First-principles data

Q: What does hybrid DFT (HSE06) give for a (100)-oriented Cd5S3Te2 surface (#44) (t_film = 6.5 Å)?
A: The mean distance to the nearest neighbour is 2.554 Å, the distance between the film's outermost nuclei is 5.067 Å and the shortest distance between two atoms is 2.470 Å.

Q: What does hybrid DFT (HSE06) give for a (010)-oriented Cd3S2Se surface (#9) (t_film = 10.9 Å)?
A: The mean distance to the nearest neighbour is 2.514 Å, the distance between the film's outermost nuclei is 9.215 Å and the shortest distance between two atoms is 2.422 Å.

Task: estimate the hybrid DFT (HSE06) result for the (11-20) surface of Mg2CdZnO4 (P3m1) (5.0 Å film).
Answer: mean distance to the nearest neighbour 1.933 Å, distance between the film's outermost nuclei 3.668 Å and shortest distance between two atoms 1.865 Å

Task: estimate the DFT (r2SCAN) result for the (010) surface of Y3RhNi (P21/m) (11.8 Å film).
Answer: mean distance to the nearest neighbour 2.673 Å, distance between the film's outermost nuclei 10.74 Å and shortest distance between two atoms 2.269 Å

Task: estimate the DFT (r2SCAN) result for a (11-20)-oriented SrHfB2C2 surface (#164) (t_film = 7.4 Å).
Answer: mean distance to the nearest neighbour 1.976 Å, distance between the film's outermost nuclei 7.843 Å and shortest distance between two atoms 1.605 Å

Task: estimate the DFT (r2SCAN) result for the (110) surface of Ti2MoSb (P4/mmm) (7.2 Å film).
Answer: mean distance to the nearest neighbour 2.701 Å, distance between the film's outermost nuclei 5.688 Å and shortest distance between two atoms 2.625 Å

Q: What does DFT (r2SCAN) give for the (10-10) surface of Y3RhAl3Sn2 (P-62m) (12.4 Å film)?
A: The mean distance to the nearest neighbour is 2.778 Å, the distance between the film's outermost nuclei is 10.92 Å and the shortest distance between two atoms is 2.627 Å.

Q: What does DFT (r2SCAN) give for the (100) surface plane of La-Zn-Ga-Al compound LaZn2GaAl (#44) (t_film = 10.5 Å)?
A: The mean distance to the nearest neighbour is 2.678 Å, the distance between the film's outermost nuclei is 8.741 Å and the shortest distance between two atoms is 2.494 Å.

Task: estimate the DFT (PBEsol) result for the (100) surface of InAu2Sb (Pmmn) (8.7 Å film).
Answer: mean distance to the nearest neighbour 2.753 Å, distance between the film's outermost nuclei 6.612 Å and shortest distance between two atoms 2.698 Å

Task: estimate the DFT (PBEsol) result for the (10-11) surface plane of cobalt silicide Co3Si2 (#164) (t_film = 8.0 Å).
Answer: mean distance to the nearest neighbour 2.241 Å, distance between the film's outermost nuclei 6.573 Å and shortest distance between two atoms 2.206 Å

Task: estimate the DFT (PBEsol) result for a (311)-oriented L12 MnNi3 surface (t_film = 5.3 Å).
Answer: mean distance to the nearest neighbour 2.397 Å, distance between the film's outermost nuclei 4.222 Å and shortest distance between two atoms 2.371 Å

Task: estimate the DFT (r2SCAN) result for the (10-10) surface plane of Sc-Ag-Zn compound ScAg3Zn2 (#194) (t_film = 3.9 Å).
Answer: mean distance to the nearest neighbour 2.670 Å, distance between the film's outermost nuclei 3.008 Å and shortest distance between two atoms 2.575 Å

Task: estimate the DFT (r2SCAN) result for the (110) surface plane of Ta-Nb-Mo compound Ta4NbMo5 (#123) (t_film = 6.8 Å).
Answer: mean distance to the nearest neighbour 2.747 Å, distance between the film's outermost nuclei 4.511 Å and shortest distance between two atoms 2.724 Å

Q: What does DFT (r2SCAN) give for the (010) surface plane of iridium aluminum germanide Ir2Al8Ge (#12) (t_film = 21.4 Å)?
A: The mean distance to the nearest neighbour is 2.515 Å, the distance between the film's outermost nuclei is 19.05 Å and the shortest distance between two atoms is 2.405 Å.

Task: estimate the hybrid DFT (HSE06) result for a (001)-oriented monoclinic wolframite-type CuWO4 surface (t_film = 7.5 Å) (remark: not the ground state).
Answer: mean distance to the nearest neighbour 1.806 Å, distance between the film's outermost nuclei 7.485 Å and shortest distance between two atoms 1.702 Å

Task: estimate the DFT (PBEsol) result for a (100)-oriented Zn2GaPN4 surface (#82) (t_film = 4.5 Å).
Answer: mean distance to the nearest neighbour 1.750 Å, distance between the film's outermost nuclei 4.034 Å and shortest distance between two atoms 1.584 Å